First-principles data

compound, space group, system, method, remark, formation energy [eV/atom], experiment
monoclinic MnPtCo₂Ni₄B₈, #8, -, LAK, doubtful: it includes the strain energy of another functional's geometry, -0.1, -
rhombohedral Cu₃VSSe₃, #160, -, PET-OMAD-S+D3(BJ) (machine-learned potential), -, -0.4, -
orthorhombic TlTaSe₃, #62, -, r²SCAN+D3(BJ)-ATM, -, -0.8, -
monoclinic SrCo₃Rh₂P₂, #8, -, DFT-PBEsol, -, -0.6, -
orthorhombic Zr₃Ti₂Pt, #65, -, PET-OMat-S (machine-learned potential), -, -0.3, -
TiNb2Ru3, P4/mmm, -, rev-vdW-DF2, doubtful: it includes the strain energy of another functional's geometry, -0.4, -
Hg3Te2Se, Pm, -, PET-OMat-S+D3(BJ) (machine-learned potential), -, -0.1, -
monoclinic Ta₅S₈, #12, -, r²SCAN+D3(BJ), -, -1.3, -
trigonal La₃Y₂LuO₉, #156, -, MACE-MPA-0+D3(BJ) (machine-learned potential), -, -3.4, -
rhombohedral Ba₃Pd₂Ag₇, #166, -, DFT-r2SCAN, -, -0.2, -
tetragonal Ba₂UMnS₄O₂, #139, -, DFT-HSE06, doubtful: it includes the strain energy of another functional's geometry, -2.3, -
Al4Zr2TiO12, R-3, -, DFT-HSE06, -, -3.2, -
rhombohedral Y₃In₃ZrTe₈, #166, -, DFT-HSE06, -, -1.1, -
monoclinic Hf₂TaSe₄Te₂, #12, "sheet, 1 layer", DFT (LDA), doubtful: it includes the strain energy of another functional's geometry, -0.9, -
tetragonal AgSn₄Sb₅, #139, -, DFT (LDA), doubtful: it includes the strain energy of another functional's geometry, 0.1, -
Nb3HfO8, Pmmm, -, DFT-r2SCAN, -, -3.0, -
Cu2MoBr6, R-3, "sheet, 1 layer", r²SCAN+D3(BJ), -, -0.6, -
monoclinic Hf₃Ni₂SiGe₃, #8, -, DFT-HSE06, -, -0.7, -
monoclinic ordered Hf₂.₅Zr₀.₅O, #5, -, MACE-MPA-0 (machine-learned potential), -, -1.4, -
Ba2PbCaSe3S, P1, -, DFT-PBEsol, -, -1.7, -
monoclinic ordered Al₀.₂₅Ga₀.₇₅SI, #8, -, LAK, doubtful: it includes the strain energy of another functional's geometry, -0.9, -
cubic AuCu, #221, -, DFT-r2SCAN, -, 0.0, "AuCu (AuCu I, P4/mmm): formation enthalpy = -17.9 kJ/mol (298 K)"
MgSc3In2, P4/mmm, -, r²SCAN+rVV10, -, -0.4, -
Rh4InSn6, I-42m, -, DFT-HSE06, doubtful: it includes the strain energy of another functional's geometry, -0.5, -